Simulation summary

With PET-OMat-S (machine-learned potential), we obtain for a 2D sheet of Br2GeI2Pb (P2/m) (thickness 1 layer) (remark: doubtful: it includes the strain energy of another functional's geometry) a formation enthalpy of -0.75 eV atom⁻¹.